First-principles data

Compound; Symmetry; Method; N(E) within ~0.2 eV of EF [states/eV per atom]
MgSnP (magnesium tin phosphide); R3̄m; r²SCAN+SOC; 0.013